| Compound | System | Functional | Remark | Bader charge of W (ground state) [e] | Bader charge of W (with the core hole, counting its charge) [e] | Adsorbate's gain of Bader electrons with the core hole (which overstates the charge transfer) |
|---|---|---|---|---|---|---|
| clean W(110) surface | W atom (in Cl3W; bonded to 3 Cl, and to 3 W of the surface) of reacted WCl5 (split into Cl3W (on W) and 2 × Cl (on W)), adsorbed at an areal density of 0.88/nm² | r2SCAN on r2SCAN+rVV10 geometries | other products may be lower | 0.83 | 0.40 | 1.31 |